DFT results

r2SCAN meta-GGA predicts that ScWC2 (space group R-3m) has an EFG Vzz (C) of -0.55 ×10²¹ V/m² and a quadrupole asymmetry parameter for carbon of 0.00.
r2SCAN meta-GGA predicts that Li2Ga (space group Cmcm) has an EFG Vzz (Ga) of 3.37 ×10²¹ V/m², a quadrupole asymmetry parameter for gallium of 0.73, a Ga quadrupolar coupling constant CQ (absolute value) of 13.9 MHz and a highest zero-field quadrupole resonance frequency of the Ga nuclei of 7.57 MHz.
r2SCAN meta-GGA gives BaSrCeBiO6 (space group P-1) an EFG Vzz (Ba) of -5.56 ×10²¹ V/m², a quadrupole asymmetry parameter for barium of 0.73, a Ba quadrupolar coupling constant CQ (absolute value) of 31.7 MHz, a highest zero-field quadrupole resonance frequency of the Ba nuclei of 17.2 MHz, an EFG Vzz (Sr) of -7.05 ×10²¹ V/m² and a quadrupole asymmetry parameter for strontium of 0.26.
r2SCAN meta-GGA predicts that SrMgAu4Zn2 (space group R-3m) has an EFG Vzz (Sr) of -2.03 ×10²¹ V/m², a quadrupole asymmetry parameter for strontium of 0.00, a Sr quadrupolar coupling constant CQ (absolute value) of 15.0 MHz, a highest zero-field quadrupole resonance frequency of the Sr nuclei of 2.50 MHz, an EFG Vzz (Mg) of 0.23 ×10²¹ V/m² and a quadrupole asymmetry parameter for magnesium of 0.00.
r2SCAN meta-GGA gives LaPt (space group Pnma) an EFG Vzz (La) of 7.04 ×10²¹ V/m², a quadrupole asymmetry parameter for lanthanum of 0.49, a La quadrupolar coupling constant CQ (absolute value) of 35.1 MHz and a highest zero-field quadrupole resonance frequency of the La nuclei of 7.33 MHz.
r2SCAN meta-GGA gives ordered LaAu2Sn1.5Ge0.5 (space group P-4m2) an EFG Vzz (La) of 2.48 ×10²¹ V/m², a quadrupole asymmetry parameter for lanthanum of 0.39, a La quadrupolar coupling constant CQ (absolute value) of 12.3 MHz, a highest zero-field quadrupole resonance frequency of the La nuclei of 2.60 MHz, an EFG Vzz (Ge) of -7.99 ×10²¹ V/m² and a quadrupole asymmetry parameter for germanium of 0.00.
r2SCAN+rVV10 predicts that CuAuGa2Te4 (space group I-42m) has an EFG Vzz (Cu) of -1.29 ×10²¹ V/m², a quadrupole asymmetry parameter for copper of 0.00, a Cu quadrupolar coupling constant CQ (absolute value) of 6.88 MHz, a highest zero-field quadrupole resonance frequency of the Cu nuclei of 3.44 MHz, an EFG Vzz (Ga) of 0.91 ×10²¹ V/m² and a quadrupole asymmetry parameter for gallium of 0.00.
r2SCAN meta-GGA predicts that Co2Rh5Pt5 (space group C2/m) has an EFG Vzz (Co) of 4.51 ×10²¹ V/m², a quadrupole asymmetry parameter for cobalt of 0.27, a Co quadrupolar coupling constant CQ (absolute value) of 45.8 MHz and a highest zero-field quadrupole resonance frequency of the Co nuclei of 9.75 MHz.
r2SCAN meta-GGA gives ZrNbCu2Ge4 (space group P4mm) an EFG Vzz (Zr) of 1.11 ×10²¹ V/m², a quadrupole asymmetry parameter for zirconium of 0.00, a Zr quadrupolar coupling constant CQ (absolute value) of 4.71 MHz, a highest zero-field quadrupole resonance frequency of the Zr nuclei of 1.41 MHz, an EFG Vzz (Nb) of -3.50 ×10²¹ V/m² and a quadrupole asymmetry parameter for niobium of 0.00.
r2SCAN+rVV10 gives KUTaS6 (space group P312) an EFG Vzz (K) of -0.65 ×10²¹ V/m², a quadrupole asymmetry parameter for potassium of 0.00, a K quadrupolar coupling constant CQ (absolute value) of 0.947 MHz, a highest zero-field quadrupole resonance frequency of the K nuclei of 0.473 MHz, an EFG Vzz (U) of -5.74 ×10²¹ V/m² and a quadrupole asymmetry parameter for uranium of 0.00.
r2SCAN meta-GGA gives BaSc2F8 (space group C2/m) an EFG Vzz (Ba) of 1.55 ×10²¹ V/m², a quadrupole asymmetry parameter for barium of 0.95, a Ba quadrupolar coupling constant CQ (absolute value) of 8.84 MHz, a highest zero-field quadrupole resonance frequency of the Ba nuclei of 5.04 MHz, an EFG Vzz (Sc) of 1.28 ×10²¹ V/m² and a quadrupole asymmetry parameter for scandium of 0.49.
r2SCAN+rVV10 predicts that Tl2SrPuS4 (space group P2/m) has an EFG Vzz (Sr) of 3.67 ×10²¹ V/m², a quadrupole asymmetry parameter for strontium of 0.71, a Sr quadrupolar coupling constant CQ (absolute value) of 27.1 MHz and a highest zero-field quadrupole resonance frequency of the Sr nuclei of 4.32 MHz.
r2SCAN+rVV10 predicts that Ca6P3F (space group Cmc2_1) has an EFG Vzz (F) of -0.50 ×10²¹ V/m² and a quadrupole asymmetry parameter for fluorine of 0.35.
r2SCAN+U predicts that KMn2O4 (space group P-1) has an EFG Vzz (K) of -5.68 ×10²¹ V/m², a quadrupole asymmetry parameter for potassium of 0.40, a K quadrupolar coupling constant CQ (absolute value) of 8.29 MHz and a highest zero-field quadrupole resonance frequency of the K nuclei of 4.25 MHz.
r2SCAN meta-GGA predicts that KAl2O2(PO4) (space group C2/c) has an EFG Vzz (K) of 2.34 ×10²¹ V/m², a quadrupole asymmetry parameter for potassium of 0.50, a K quadrupolar coupling constant CQ (absolute value) of 3.42 MHz, a highest zero-field quadrupole resonance frequency of the K nuclei of 1.78 MHz, an EFG Vzz (Al) of -1.38 ×10²¹ V/m² and a quadrupole asymmetry parameter for aluminum of 0.77.
r2SCAN+U+rVV10 predicts that Mn4SiO4(TeO3)Cl2 (space group P2_1/m) has an EFG Vzz (Si) of -0.70 ×10²¹ V/m², a quadrupole asymmetry parameter for silicon of 0.75, an EFG Vzz (Te) of -44.9 ×10²¹ V/m² and a quadrupole asymmetry parameter for tellurium of 0.04.
r2SCAN+rVV10 gives Sm3Au3Sb4 (space group I-43d) an EFG Vzz (Sb) of -23.6 ×10²¹ V/m², a quadrupole asymmetry parameter for antimony of 0.00, a Sb quadrupolar coupling constant CQ (absolute value) of 310 MHz and a highest zero-field quadrupole resonance frequency of the Sb nuclei of 93.1 MHz.
r2SCAN meta-GGA gives BaSr2Al2Sn2 (space group Immm) an EFG Vzz (Sn) of 5.24 ×10²¹ V/m² and a quadrupole asymmetry parameter for tin of 0.73.
r2SCAN meta-GGA predicts that Ce3NiS6 (space group Cmc2_1) has an EFG Vzz (Ni) of -5.27 ×10²¹ V/m², a quadrupole asymmetry parameter for nickel of 0.38, a Ni quadrupolar coupling constant CQ (absolute value) of 20.6 MHz and a highest zero-field quadrupole resonance frequency of the Ni nuclei of 10.6 MHz.
r2SCAN meta-GGA gives CaInAlS4 (space group Cmcm) an EFG Vzz (Ca) of 1.18 ×10²¹ V/m², a quadrupole asymmetry parameter for calcium of 0.98, a Ca quadrupolar coupling constant CQ (absolute value) of 1.17 MHz, a highest zero-field quadrupole resonance frequency of the Ca nuclei of 0.224 MHz, an EFG Vzz (In) of 7.93 ×10²¹ V/m² and a quadrupole asymmetry parameter for indium of 0.63.
r2SCAN meta-GGA gives Mg2TiAl5 (space group I4/mmm) an EFG Vzz (Mg) of -0.15 ×10²¹ V/m², a quadrupole asymmetry parameter for magnesium of 0.00, a Mg quadrupolar coupling constant CQ (absolute value) of 0.719 MHz, a highest zero-field quadrupole resonance frequency of the Mg nuclei of 0.216 MHz, an EFG Vzz (Ti) of -2.50 ×10²¹ V/m² and a quadrupole asymmetry parameter for titanium of 0.00.
r2SCAN+rVV10 predicts that C14H20CoN18S2 (space group P-1) has an EFG Vzz (Co) of -14.2 ×10²¹ V/m², a quadrupole asymmetry parameter for cobalt of 0.61, a Co quadrupolar coupling constant CQ (absolute value) of 144 MHz, a highest zero-field quadrupole resonance frequency of the Co nuclei of 29.7 MHz, an EFG Vzz (S) of 20.4 ×10²¹ V/m² and a quadrupole asymmetry parameter for sulfur of 0.11.
r2SCAN meta-GGA predicts that Ti2WP2 (space group P4/mbm) has an EFG Vzz (P) of 4.21 ×10²¹ V/m² and a quadrupole asymmetry parameter for phosphorus of 0.05.
r2SCAN+rVV10 gives Ga2TeS2 (space group Cc) an EFG Vzz (Te) of -22.5 ×10²¹ V/m² and a quadrupole asymmetry parameter for tellurium of 0.56.
r2SCAN meta-GGA gives Cs3Er(AsO4)2 (space group P-3m1) an EFG Vzz (As) of -5.14 ×10²¹ V/m², a quadrupole asymmetry parameter for arsenic of 0.00, an As quadrupolar coupling constant CQ (absolute value) of 38.7 MHz and a highest zero-field quadrupole resonance frequency of the As nuclei of 19.3 MHz.
r2SCAN+rVV10 predicts that FrGeH3 (space group Pmn21) has an EFG Vzz (Fr) of -6.34 ×10²¹ V/m², a quadrupole asymmetry parameter for francium of 0.41, an EFG Vzz (Ge) of -13.8 ×10²¹ V/m², a quadrupole asymmetry parameter for germanium of 0.02, a Ge quadrupolar coupling constant CQ (absolute value) of 65.4 MHz and a highest zero-field quadrupole resonance frequency of the Ge nuclei of 10.9 MHz.
r2SCAN meta-GGA gives YPdZnSi2 (space group I-4m2) an EFG Vzz (Zn) of -1.42 ×10²¹ V/m², a quadrupole asymmetry parameter for zinc of 0.00, a Zn quadrupolar coupling constant CQ (absolute value) of 4.20 MHz, a highest zero-field quadrupole resonance frequency of the Zn nuclei of 1.26 MHz, an EFG Vzz (Si) of 1.06 ×10²¹ V/m² and a quadrupole asymmetry parameter for silicon of 0.64.
r2SCAN meta-GGA gives LaAl2Ge2 (space group I4/mmm) an EFG Vzz (La) of 2.86 ×10²¹ V/m², a quadrupole asymmetry parameter for lanthanum of 0.00, a La quadrupolar coupling constant CQ (absolute value) of 14.3 MHz, a highest zero-field quadrupole resonance frequency of the La nuclei of 3.05 MHz, an EFG Vzz (Al) of -0.01 ×10²¹ V/m² and an EFG Vzz (Ge) of 5.33 ×10²¹ V/m².
r2SCAN meta-GGA predicts that Zr2Co6C (space group Fm-3m) has an EFG Vzz (Zr) of 0.00 ×10²¹ V/m², an EFG Vzz (Co) of 1.02 ×10²¹ V/m², a quadrupole asymmetry parameter for cobalt of 0.00, a Co quadrupolar coupling constant CQ (absolute value) of 10.3 MHz, a highest zero-field quadrupole resonance frequency of the Co nuclei of 2.21 MHz and an EFG Vzz (C) of 0.00 ×10²¹ V/m².
r2SCAN meta-GGA predicts that VCo2Pt6 (space group Fmmm) has an EFG Vzz (V) of -1.52 ×10²¹ V/m², a quadrupole asymmetry parameter for vanadium of 0.45, a V quadrupolar coupling constant CQ (absolute value) of 1.91 MHz, a highest zero-field quadrupole resonance frequency of the V nuclei of 0.401 MHz, an EFG Vzz (Co) of -4.45 ×10²¹ V/m² and a quadrupole asymmetry parameter for cobalt of 0.10.
r2SCAN meta-GGA predicts that Zr6PTe2 (space group P-62m) has an EFG Vzz (P) of -2.63 ×10²¹ V/m², a quadrupole asymmetry parameter for phosphorus of 0.00, an EFG Vzz (Te) of -4.47 ×10²¹ V/m² and a quadrupole asymmetry parameter for tellurium of 0.00.
r2SCAN meta-GGA gives Hf3Mn2Co7 (space group R-3m) an EFG Vzz (Mn) of -2.84 ×10²¹ V/m², a quadrupole asymmetry parameter for manganese of 0.00, a Mn quadrupolar coupling constant CQ (absolute value) of 22.7 MHz and a highest zero-field quadrupole resonance frequency of the Mn nuclei of 6.80 MHz.